- bare TiN(100), surface Ti atom (bonded to 5 N, and to N of the adsorbate; 0.1 Å below the adsorbate-free surface's top heavy atom) beside intact adsorbed BuNH2, coverage 0.86 per nm²: PBEsol ΔSCF on r2SCAN+rVV10 geometries (remark: its lab check passed, but had no case like this) core-level Ti 2p3/2 binding-energy shift (relative to the substrate's own line) 0.12 eV
- tetragonal rutile stannic oxide: hybrid DFT (HSE06) distance from Sn to O (the 6 nearest O) 2.06 Å, stretching force constant between Sn and O (the 6 nearest O) 7.6 eV/Å²
- AlCl4 adsorbate on Al3Ta(110), Al-terminated: RPBE//rev-vdW-DF2 (remark: the same calculation in rev-vdW-DF2 missed its lab check) formation energy (against Al(s), HCl(g) and H2(g)) -5.34 eV
- the reaction SiH2I* → SiHI* + H* on Si-terminated PtSi(011) (axes b < a < c): r2SCAN+rVV10//rev-vdW-DF2 (remark: not checked against measurements) reaction energy (each species adsorbed separately) -0.33 eV
- titanium disilicide (TiSi2) (No. 63), free-standing 0.46 nm thick (110) film, 8 atomic planes, both surfaces truncated at the Si plane 0.40 Å above the next Si plane: DFT (r2SCAN) density of states at the Fermi level 0.657 states/(eV atom)
- In-Ga-O in the amorphous phase (In:Ga at. ratio 1:1), In atom (bonded to 6 O at 2.11 to 2.39 Å), sample 4, generated by quenching, no defect introduced: LAK on r2SCAN geometries (remark: such values missed their lab check, which had only other elements; a learned potential made the glass) quadrupole coupling C_Q of ¹¹⁵In 56 MHz
- CuAl2 (I4/mcm), Mg on Cu's site: DFT (r2SCAN) (remark: not checked against measurements) formation energy relative to that of Mg's most stable site (extreme Cu-rich limit, where a native defect costs no energy) 2.10 eV, formation energy relative to that of Mg's most stable site (extreme Al-rich limit, where a native defect costs no energy) 0.77 eV, formation energy relative to that of Mg's most stable site (chemical potentials midway between their two extremes) 1.44 eV
- bixbyite indium(III) oxide (No. 206), vacancy on the indium sublattice, at the In site with 6 O neighbors (average distance 2.18 Å), spin moment 1 μB in the -2 charge state and 0 μB in the -3 charge state, with the -2 charge state in a metastable structure: HISS (remark: one charge is never the lowest (negative U); such values missed their lab check) relaxation energy (charge -2, from the geometry of charge -3) 1.25 eV, Huang Rhys factor (charge -2, from the geometry of charge -3) 38, effective phonon energy (charge -2, along the -2/-3 configuration coordinate) 29 meV, relaxation energy (charge -3, from the geometry of charge -2) 1.34 eV, Huang Rhys factor (charge -3, from the geometry of charge -2) 37, effective phonon energy (charge -3, along the -2/-3 configuration coordinate) 33 meV
- Si–Si scission in Si(SiH3)(OH)2-SiH3 (Si cluster model) by HO2⁻ in water without O–O scission, 3 additional explicit water molecules, 1 M etchant, associative mechanism: LC-ωPBE-D3(BJ)/SMD//B3LYP-D4 (remark: this method missed its lab check) Gibbs energy barrier at 25 °C (largest rise from the reactants or any minimum reached first) 46.8 kJ/mol, log10 of the Eyring rate per bond in s⁻¹ (25 °C, 1 mol/L of etchant) 4.6
- Ti-doped t-ZrO2 (P42/nmc, 18.8% Ti on cation sites), stress-free, Zr26Ti6O64 SQS supercell, one configuration: DFT (r2SCAN) (remark: not checked against measurements; the tetragonal cell is distorted, and is tetragonal only on average) mean optical permittivity 5.24
- free-standing (112) slab of tetragonal (P42/nmc) Hf0.5Zr0.5O2 with 8 cation layers, (hkl) in the 3.6 × 3.6 × 5.2 Å cell setting, Hf/Zr ordered in alternate planes, 1×2 in-plane supercell, no adsorbates: r2SCAN+rVV10 (remark: not checked against measurements; the film left that phase as it relaxed, and what it became depends on the search) mean bond length of O bound to 2 cations (at the surface) 2.00 Å, mean Bader charge of O bound to 2 cations (at the surface) -1.26 e, mean bond length of O bound to 3 cations (at the surface) 2.11 Å, mean Bader charge of O bound to 3 cations (at the surface) -1.31 e
- one Sb atom on suspended single-layer 1H-WS2 with a vacancy cluster of one W plus its six nearest-neighbour S atoms: RPBE on r2SCAN+rVV10 geometries (remark: the same calculation in r2SCAN+rVV10 missed its lab check; the empty opening is metastable) binding energy (at its deepest site, against the free atom, positive if bound) 6.39 eV, energy relative to an adatom on the pristine sheet (at its deepest site) -6.48 eV
- gas-phase dissociative ionization e⁻ + MoF5(NHtBu) → MoF4(NHtBu) + F⁺ + 2 e⁻: B2GP-PLYP-D3(BJ)//ωB97X-D3(BJ) (remark: not checked against measurements) thermochemical threshold energy at 0 K 20.72 eV
- P21/c monoclinic phase of ZrO2 with Dy dopants at 12.5% of cation sites and charge-neutralizing O vacancies at 3.12% of sites, stress-free, Zr28Dy4O62 SQS supercell, one configuration: hybrid DFT (HSE06) (remark: not checked against measurements; 4f levels left out) computed band gap (counting any defect levels) 5.2 eV
- Ta_Hf at the 180° domain wall on (010) in polar orthorhombic Hf0.5Zr0.5O2 (space group Pca2_1), X2^- mode changes sign across the DW, polar layers unshifted (locally Pbca), [001] layered cation ordering, q = +1, site (0, 0, 0) in the nonpolar reference cell, 1 defect/53 Å² of DW: r2SCAN+rVV10 shortest bond of Ta (at its best place at the wall) 1.92 Å, Bader charge of Ta (at its best place at the wall) 3.04 e, shortest bond of Ta (in its preferred domain) 1.92 Å, Bader charge of Ta (in its preferred domain) 3.04 e
- anti-post-perovskite V3PN: DFT (r2SCAN) (remark: not checked against measurements) share of the Fermi surface area (open sheets) 89 %, share of the Fermi surface area (closed electron pockets) 4 %, share of the Fermi surface area (closed hole pockets) 7 %
- the transition state of the gas-phase protolysis Si(CH3)3(N(CH3)2) + HCOOH → Si(CH3)3(OCHO) + HN(CH3)2, singlet path: ωB97X-D3(BJ) H-N distance (forming bond) 1.03 Å, H-N Mayer bond order (forming bond) 0.89
- alpha-quartz SiO2 (P3221), Al on Si's site, charge 0, spin 1/2, about C1 symmetry, nucleus: Si with 4 O at 1.60 to 1.62 Å, 3.99 Å from the atom with the most spin: PBEsol on HSE06 geometries (remark: HSE06, which gave the structure, may spread the hole too far) net spin on the atom (in its Voronoi cell) -0.001 electrons
- Ru(CH3CH)Cp(CO)2 adsorbed on Ru(10-15): r2SCAN+rVV10//rev-vdW-DF2 (remark: the same calculation in rev-vdW-DF2 missed its lab check; some starts fell apart, so it may be short-lived) formation energy (against Ru(s), CH4(g), H2O(g) and H2(g)) 8.61 eV
- interstitial H in amorphous In-Ga oxide (In:Ga = 3:1), charge -1, as a hydroxyl whose O is bonded to In at 2.12 Å, In at 2.23 Å, In at 2.25 Å, with the next O 1.92 Å from H: DFT (r2SCAN) (remark: a learned potential made the glass; this method's wavenumbers just missed their lab check) harmonic O-H stretch wavenumber 3359 cm-1, O-H bond length 0.984 Å, Bader charge of H 0.60 e
- monoclinic zirconium dioxide (No. 14), nitrogen interstitial, charge -2, spin 1/2, about C1 symmetry, nucleus: Zr with 7 O at 2.10 to 2.44 Å and 1 N at 2.17 Å, 2.17 Å from the atom with the most spin: hybrid DFT (HSE06) (remark: this charge is never the stable one; the isotropic part is numerically unsure by about 3 MHz; the isotropic part lacks core polarization) principal ⁹¹Zr hyperfine value (smallest in size) 4.03 MHz, principal ⁹¹Zr hyperfine value (middle in size) 8.41 MHz, principal ⁹¹Zr hyperfine value (largest in size) 9.20 MHz
- a 4-atom Mn cluster on monolayer WS2, lowest form found, unreacted with the surface: r2SCAN+rVV10 (remark: this method missed its lab check; rests on an intact structure that is metastable against reacting with the surface) energy to split into adsorbed clusters of 2 and 2 atoms 2.01 eV
- amorphous multicomponent oxide with In, Ga and Zn cations in a mole ratio of 1:3:6, O atom (bonded to 3 Ga; 3.43 Å from the defect) at interstitial H (charge -1; as a hydroxyl; nearest metals Zn at 2.5 Å, Ga at 2.5 Å, In at 2.6 Å, Zn at 2.6 Å and Zn at 2.9 Å): HSE06 on r2SCAN geometries (remark: such values missed their lab check; a learned potential made the glass; metals trap two of the electrons, and in HSE06 such forms are almost never as stable as charge +1; includes a lasting rearrangement of the glass) quadrupole coupling C_Q of ¹⁷O 5.81 MHz
- gas-phase dissociative electron attachment e⁻ + AlMe2(nBu) → AlMe(nBu) + CH3⁻: r2SCAN-D4//ωB97X-D3(BJ) (remark: not checked against measurements) thermochemical threshold energy at 0 K 3.39 eV
- silicon (100) surface, 2×1 dimer reconstruction, with one chlorine atom on each dimer atom, reaction Cl* + PH3 → PH2* + HCl, 1.18 nm² supercell: r2SCAN+rVV10 (remark: not checked against measurements; the gaseous product is hardly bound there) reaction energy (from the separated reactants to the adsorbed products) 0.69 eV
- gaseous Li(allyl), name: (allyl)lithium: ωB97M-V//ωB97X-D3(BJ) (remark: not checked against measurements) vertical ionization energy 6.90 eV, adiabatic ionization energy 6.49 eV
- reaction ZrFCl3(g) + e⁻ → ZrFCl2(g) + Cl⁻(g): CCSD(T)//ωB97X-D3(BJ) (remark: not checked against measurements) thermochemical threshold energy at 0 K 1.41 eV
- rocksalt magnesia, tin atom occupying a magnesium lattice site, neutral defects at 1e20 cm⁻³: PBEsol (partly with r2SCAN force constants) + T-matrix and Boltzmann transport (remark: the same calculation in r2SCAN missed its lab check) lattice thermal conductivity at 300 K (free paths limited by boundaries to 20 nm) 15.7 W/(m K), lattice thermal conductivity at 300 K (free paths limited by boundaries to 100 nm) 23.1 W/(m K), lattice thermal conductivity at 300 K (free paths limited by boundaries to 1000 nm) 29.5 W/(m K)
- cubic yttria (No. 206), gallium atom occupying an yttrium lattice site, Wyckoff 8a site, 6-fold coordinated by O, mean neighbour distance 2.28 Å: DFT (r2SCAN) (remark: this charge state isn't settled) distance from the Ga atom to its nearest neighbour, O (charge +3) 1.86 Å, displacement of the Ga atom from the lattice site (charge +3) 0.52 Å, distance from the Ga atom to its nearest neighbour, O (charge +1) 2.00 Å, displacement of the Ga atom from the lattice site (charge +1) 0.16 Å, distance from the Ga atom to its nearest neighbour, O (charge 0) 2.10 Å, displacement of the Ga atom from the lattice site (charge 0) 0.01 Å
- amorphous multicomponent oxide with In, Ga and Zn cations in a mole ratio of 1:3:2, interstitial H (charge 0; as H on metal; nearest metals Zn at 1.9 Å, Zn at 2.5 Å, Ga at 2.5 Å, Zn at 2.7 Å and Ga at 3.0 Å): HSE06 on r2SCAN geometries (remark: not checked against measurements; a learned potential made the glass; the structure isn't a minimum in HSE06; this form is never the stable one in HSE06) standard deviation of the whole ESR pattern from In, Ga and H hyperfine splittings 20.4 mT, standard deviation of the whole ESR pattern from In, Ga and H hyperfine splittings (without the nucleus that adds most) 2.2 mT, participation ratio of the spin (as a share of a cell of about 170 atoms) 0.026
- BiPdTe (No. 198), r2SCAN lattice parameters and atomic positions: DFT (r2SCAN) (remark: without dispersion, so weakly bound layers or chains may lie too far apart) ballistic conductance per area (across the (001) plane) 0.362 ×10¹⁵ S/m², ballistic conductance per area (across the (110) plane) 0.336 ×10¹⁵ S/m², ballistic conductance per area (across the (111) plane) 0.340 ×10¹⁵ S/m²
- F-43m 3C-SiC with Sb impurities filling 6.25% of the C sites (N_Sb = 3.0×10²¹ cm⁻³), periodic dopants in the neutral charge state, lattice vectors of the r2SCAN-relaxed undoped host, spin-orbit effects omitted: HSE06 on r2SCAN geometries (remark: not checked against measurements) shift on doping of the lowest level into which the valence band edge splits -0.783 eV, spectral weight of the lowest level into which the valence band edge splits 41 %, shift on doping of the second-lowest level into which the valence band edge splits 0.656 eV, spectral weight of the second-lowest level into which the valence band edge splits 53 %